formula & symmetry & system & method & remark & result \\
\hline
MoO$_6$Re & No. 123 & +1% (001) biaxial strain & CHGNet 0.3.0 (machine-learned potential) & - & volume 14.2 Å³/atom \\
S & C2/m & - & LDA & doubtful: the k-mesh, or the interpolation on it, may be too coarse & density of states within about 0.2 eV of the Fermi level 0.174 states/eV per atom \\
AsGaInN & No. 160 & - & PET-OMat-S (machine-learned potential) & - & lowest optical phonon at the zone centre (negative if imaginary) 73.35 cm⁻¹ \\
C$_2$CrTi & No. 123 & - & PBE & not the ground state & net magnetic moment 0.33 μB/atom \\
ScGaN2 & R-3m & - & PET-MAD-S 1.6+D3(BJ) (machine-learned potential) & - & volume 10.2 Å³/atom \\
AgAuK$_4$PSb & No. 8 & - & PBEsol & - & density 4.216 g/cm³; mean distance to the nearest neighbour 2.921 Å; lattice constant a 7.793 Å; lattice constant b 10.11 Å; lattice constant c 6.141 Å; β of the conventional cell 90.52 ° \\
ordered Hf$_{0.25}$Ti$_{0.75}$O$_2$ & No. 21 & +3% (100) biaxial strain & CHGNet 0.3.0 (machine-learned potential) & - & energy relative to the unstrained cell 11.31 meV/atom; mean in-plane stress, positive in tension 5.043 GPa \\
iridium (Ir) & No. 229 & - & PBE & - & net magnetic moment 0.59 μB/atom \\